Computed values

Q: What does r²SCAN ΔSCF on r²SCAN+rVV10 geometries give for a C atom (bonded to H, 2 C and Mg; one of 8 alike) of intact adsorbed Mg(EtCp)2 on α-cristobalite SiO2(101) with 4.9 single silanols per nm² (coverage 0.61 per nm²) (remark: its lab check passed, but had no case like this)?
A: The C 1s core-electron binding energy (CEBE) from the adsorbate-free substrate's vacuum level on a scale anchored to one measured line is 288.70 eV.

Q: What does r²SCAN ΔSCF on r²SCAN+rVV10 geometries give for a C atom (in C2F3O2; bonded to 3 F and C) of the adsorbed product of the step OH* + CF3COOH → O2CCF3* + H2O on surface-hydroxylated m-HfO<sub>2</sub>(-111) (2.3 OH_t and 2.3 OH_br per nm²) (surface coverage 0.76 nm⁻²) (remark: its lab check passed, but had no case like this; the product may have lower forms)?
A: The C 1s core-electron binding energy (CEBE) from the adsorbate-free substrate's vacuum level on a scale anchored to one measured line is 297.62 eV.

Task: estimate the r²SCAN ΔSCF on r²SCAN+rVV10 geometries result for a C atom (bonded to 3 C and Ru; one of 2 alike) of intact adsorbed tricarbonyl(2,3-dimethylbutadiene)ruthenium on (2×2)-O/Ru(0001) (0.25 ML, hcp hollow) (surface coverage 0.99 nm⁻²) (remark: its lab check passed, but had no case like this; at best metastable, as a reacted form is lower).
Answer: C 1s XPS peak position on a Fermi-referenced binding-energy scale calibrated with one measured line 284.82 eV

Q: What does PBEsol ΔSCF on r²SCAN+rVV10 geometries give for a C atom (bonded to H and 2 C, and to 2 Mo of the surface; one of 4 alike) of intact adsorbed Ru(EtCp)2 on Mo(110) (clean surface) (surface coverage 0.89 nm⁻²) (remark: its lab check passed, but had no case like this; partly dissociated, with a bond stretched by over 18%)?
A: The C 1s XPS peak position on a Fermi-referenced binding-energy scale calibrated with one measured line is 284.45 eV.